Calculated properties

Q: What does transition-state theory on ωB97M-V//r2SCAN+rVV10 give for AsH3 adsorbed on dried a-SiO2 with strained, exposed Si sites and 1.4 free OH/nm² (slab cell with a surface area of 1.45 nm²) (remark: not checked against measurements; one patch of a glass that a learned potential made; the slab has a lower form)?
A: The Arrhenius activation energy of molecular desorption (250 °C) is 0.23 eV, the log10 of the rate constant of molecular desorption in s⁻¹ (150 °C) is 12.3 and the log10 of the rate constant of molecular desorption in s⁻¹ (250 °C) is 12.9.